DFT results

formula	case	theory	remark	isotropic hyperfine parameter for ⁶⁹Ga [MHz]	principal value of A(⁶⁹Ga) with the smallest magnitude [MHz]	principal ⁶⁹Ga hyperfine coupling constant of intermediate magnitude [MHz]	principal ⁶⁹Ga hyperfine coupling constant of largest magnitude [MHz]
Ga2O3 in the amorphous phase	Ga atom (neighbours O at 1.85, 1.87 and 1.87 Å; nearest metal Ga at 2.66 Å; 1.19 Å from the defect) with the most spin in its sphere at an O vacancy with one H 3.0 Å away (charge 0; as H on metal; the missing O was bonded to 3 Ga; the metals nearest to the vacant site are Ga at 1.2 Å, Ga at 1.8 Å, Ga at 2.5 Å, Ga at 3.1 Å and Ga at 3.2 Å)	r2SCAN	not checked against measurements; a learned potential made the glass; this method's Ga and In couplings were 30 to 70% too small in two measured radicals; the isotropic part lacks core polarization; this form is never the stable one in HSE06	2298	2216	2218	2460